First-principles data

Calculations on the (001) surface of Hf2CuSi4 (Cmcm) (3.6 Å film) with LDA yield a density of electronic states g(E) within roughly 0.2 eV on either side of the Fermi level of 0.567 states/eV per atom.